Computed values

## 2H-aluminum nitride, zinc on the aluminum site, charge +1, spin 1, about Cs symmetry, nucleus: Al with 4 N at 1.88 to 1.89 Å, 3.74 Å from the atom with the most spin, mean of 2 alike
DD-PBE0 on HSE06 geometries results
²⁷Al C$_{Q}$: -2.00 MHz
Voronoi spin population of the atom: 0.003 electrons

## alpha-aluminum oxide in #167, calcium on the aluminum site neighboring fluorine on the oxygen site, charge +1, spin 1/2, about C1 symmetry, nucleus: Al with 6 O at 1.83 to 1.98 Å, 3.28 Å from the atom with the most spin
r²SCAN on HSE06 geometries results
²⁷Al C$_{Q}$: 3.37 MHz
Voronoi spin population of the atom: -0.002 electrons

## disilicon dinitride oxide in #36, aluminum on the silicon site neighboring an oxygen-on-nitrogen antisite, charge -1, spin 1/2, about C1 symmetry, nucleus: Al with 2 O at 1.71 to 1.74 Å and 2 N at 1.83 to 1.84 Å, part of the defect, 3.65 Å from the atom with the most spin
DD-PBE0 on HSE06 geometries results
remark: this charge is never the stable one; the sign means little, as η is near 1
²⁷Al C$_{Q}$: -2.93 MHz